Computed values

Within PBEsol, tin incorporated on the aluminum sublattice in AlBNP [P3m1] (1 of 9 replaced) (remark: doubtful) is found to have a M_tot per cell of 0.341 Bohr magnetons and a largest local spin magnetic moment μ_spin of 0.056 Bohr magnetons.
Within PBE0, bismuth incorporated on the selenium sublattice (site 2 of 3) in Ga3InTeSe3 [P3m1] (x_Bi = 8.33%) (remark: doubtful: differences from other cells or methods may come from unequal k-meshes, smearings or other settings) is found to have a M_tot per cell of 0.000 Bohr magnetons and a largest local spin magnetic moment μ_spin of 0.001 Bohr magnetons.
Within r2SCAN, mercury incorporated on the gallium sublattice in VGaC2 [P6_3mc] (x_Hg = 25%) is found to have a M_tot per cell of 0.919 Bohr magnetons and a largest local spin magnetic moment μ_spin of 0.343 Bohr magnetons.
Within PBEsol+D3, a neutral vacant phosphorus site (site 1 of 3) in Be4AgLi3P4 [I4mm] (simulation box of 24 atoms) is found to have a M_tot per cell of 0.903 Bohr magnetons and a largest local spin magnetic moment μ_spin of 0.158 Bohr magnetons.
Nitrogen incorporated on the oxygen sublattice (site 3 of 3) in Zn3Mg2O5 [Imm2] (x_N = 20%) was studied in AM05+U (remark: doubtful: the moment doesn't fit the electron count, so bands are partly filled on this k-mesh), where its M_tot per cell equals 0.714 Bohr magnetons and its largest local spin magnetic moment μ_spin equals 0.390 Bohr magnetons.
Within r2SCAN, antimony incorporated on the sulfur sublattice in NbSeSBr2 [C2/m] (1 of 6 replaced) is found to have a M_tot per cell of 0.999 Bohr magnetons and a largest local spin magnetic moment μ_spin of 0.437 Bohr magnetons.
Within PBE, a neutral Si vacancy (site 2 of 2) in CdZnSi2O6 [R3] (40-atom cell) is found to have a M_tot per cell of 4 Bohr magnetons and a largest local spin magnetic moment μ_spin of 0.483 Bohr magnetons.
Within PBEsol, carbon incorporated on the nitrogen sublattice (site 2 of 4) in alpha-Si3N4 (1 of 16 replaced) (remark: doubtful) is found to have a M_tot per cell of 0.500 Bohr magnetons and a largest local spin magnetic moment μ_spin of 0.190 Bohr magnetons.
Tin incorporated on the antimony sublattice in AlInSb2 [I-42d] (1 of 16 replaced) was studied in PBE (remark: doubtful), where its M_tot per cell equals 0.000 Bohr magnetons and its largest local spin magnetic moment μ_spin equals 0.000 Bohr magnetons.
Within r2SCAN, phosphorus incorporated on the sulfur sublattice in Be4MgSSe4 [Imm2] (1 of 5 replaced) is found to have a M_tot per cell of 1 Bohr magnetons and a largest local spin magnetic moment μ_spin of 0.268 Bohr magnetons.
Within PBE, Sb substituting for S in Cs2Na2TeS [P4mm] (1 in 4) is found to have a M_tot per cell of 1 Bohr magnetons and a largest local spin magnetic moment μ_spin of 0.247 Bohr magnetons.
Within vdW-DF2, a neutral vacant titanium site in TiHfO4 [Pmn2_1] (simulation box of 24 atoms) is found to have a M_tot per cell of 2 Bohr magnetons and a largest local spin magnetic moment μ_spin of 0.932 Bohr magnetons.
A neutral vacant zinc site in defect chalcopyrite Ga2ZnS4 [I-4] (simulation box of 35 atoms) was studied in LAK, where its M_tot per cell equals 1.999 Bohr magnetons and its largest local spin magnetic moment μ_spin equals 0.250 Bohr magnetons.
Within RPBE, silver incorporated on the magnesium sublattice in Lu2MgS4 [I4_1/amd] (1 of 4 replaced) (remark: doubtful) is found to have a M_tot per cell of 0.175 Bohr magnetons and a largest local spin magnetic moment μ_spin of 0.029 Bohr magnetons.
Fe substituting for Cr in Li2CrF6 [P42/mnm] (1 in 4) was studied in WC, where its M_tot per cell equals 10 Bohr magnetons and its largest local spin magnetic moment μ_spin equals 3.533 Bohr magnetons.
A neutral vacant nickel site in brucite-type H2NiO2 (biaxial ε_∥ = +0.75% on (0001), 45 atoms/cell) was studied in PBEsol, where its M_tot per cell equals 14 Bohr magnetons and its largest local spin magnetic moment μ_spin equals 1.541 Bohr magnetons.
Within LDA, germanium incorporated on the antimony sublattice (next to 1 Ga and 3 In) in Ga3In2As3Sb2 [P1] (1 of 6 replaced) (remark: doubtful: the moment doesn't fit the electron count, so bands are partly filled on this k-mesh) is found to have a M_tot per cell of 0.567 Bohr magnetons and a largest local spin magnetic moment μ_spin of 0.093 Bohr magnetons.
Gallium incorporated on the germanium sublattice (site 2 of 4) in Si2GeN4 [P1] (1 of 4 replaced) was studied in AM05 (remark: doubtful: the moment doesn't fit the electron count, so bands are partly filled on this k-mesh), where its M_tot per cell equals 0.506 Bohr magnetons and its largest local spin magnetic moment μ_spin equals 0.103 Bohr magnetons.
Within PBEsol, gallium incorporated on the silicon sublattice (site 6 of 7) in GeSi7C8 [P3m1] (x_Ga = 14.3%) (remark: doubtful) is found to have a M_tot per cell of 0.137 Bohr magnetons and a largest local spin magnetic moment μ_spin of 0.033 Bohr magnetons.
Within PBE, manganese incorporated on the silver sublattice in CuAgBr2 [R3m] (1 of 7 replaced) (remark: doubtful: the moment doesn't fit the electron count, so bands are partly filled on this k-mesh) is found to have a M_tot per cell of 4.868 Bohr magnetons and a largest local spin magnetic moment μ_spin of 4.166 Bohr magnetons.
A neutral native aluminum interstitial in AlLiO2 [P4_12_12] (simulation box of 32 atoms) was studied in PBEsol, where its M_tot per cell equals 1 Bohr magnetons and its largest local spin magnetic moment μ_spin equals 0.033 Bohr magnetons.
Within PBE, germanium incorporated on the indium sublattice in GaInPAs [R3m] (1 of 7 replaced) (remark: doubtful) is found to have a M_tot per cell of 0.239 Bohr magnetons and a largest local spin magnetic moment μ_spin of 0.027 Bohr magnetons.
Cl substituting for O (site 1 of 2) in ScBi2FeO6 [R3] (16.7% Cl) was studied in rev-vdW-DF2+U (remark: not the ground state), where its M_tot per cell equals 4 Bohr magnetons and its largest local spin magnetic moment μ_spin equals 3.715 Bohr magnetons.
A neutral vacant indium site in Al3InO6 [R3] (simulation box of 40 atoms) was studied in RPBE, where its M_tot per cell equals 3 Bohr magnetons and its largest local spin magnetic moment μ_spin equals 0.423 Bohr magnetons.
Within PBE, a neutral vacant gallium site (site 1 of 5) in AlGa5N6 [Cm] (simulation box of 24 atoms) (remark: doubtful) is found to have a M_tot per cell of 2.999 Bohr magnetons.
Within HSE06, I substituting for Te (3-fold site) in a sheet of GeSb2Se2Te2 (1 in 8) (remark: doubtful) is found to have a M_tot per cell of 0.000 Bohr magnetons and a largest local spin magnetic moment μ_spin of 0.000 Bohr magnetons.
Within PBEsol, carbon incorporated on the nitrogen sublattice (next to 1 Nb and 1 Ta) in NbTa3N4O4 [Cm] (x_C = 25%) is found to have a M_tot per cell of 1 Bohr magnetons and a largest local spin magnetic moment μ_spin of 0.182 Bohr magnetons.
A neutral Cu interstitial in Si2N2O [Cmc21] (30-atom cell) was studied in r2SCAN, where its M_tot per cell equals 1 Bohr magnetons and its largest local spin magnetic moment μ_spin equals 0.229 Bohr magnetons.
Ge substituting for P in NaSnP [Cmc21] (under +1% of biaxial strain in the (10-10) plane (on the ordered crystal's own axes), 1 in 8) was studied in PBEsol (remark: doubtful), where its M_tot per cell equals 0.343 Bohr magnetons and its largest local spin magnetic moment μ_spin equals 0.046 Bohr magnetons.
Within LDA, a neutral vacant aluminum site (site 3 of 3) in Al3Ga2InN6 [Cm] (simulation box of 36 atoms) is found to have a M_tot per cell of 3 Bohr magnetons and a largest local spin magnetic moment μ_spin of 0.731 Bohr magnetons.
Within LDA, nitrogen incorporated on the germanium sublattice in SiGe [P-6m2] (biaxial ε_∥ = +0.8% on (0001), doping level 1/18) (remark: doubtful) is found to have a M_tot per cell of 0.367 Bohr magnetons and a largest local spin magnetic moment μ_spin of 0.176 Bohr magnetons.
Manganese incorporated on the lithium sublattice in NbTaLiNaO6 [R3] (1 of 4 replaced) was studied in PBEsol (remark: doubtful: the moment doesn't fit the electron count, so bands are partly filled on this k-mesh), where its M_tot per cell equals 5.261 Bohr magnetons and its largest local spin magnetic moment μ_spin equals 4.390 Bohr magnetons.